Computed values

| crystal | space group | method | formation enthalpy [eV/atom] |
|---|---|---|---|
| Na2MgSnS4 | No. 82 | r²SCAN+rVV10 | -1.16 |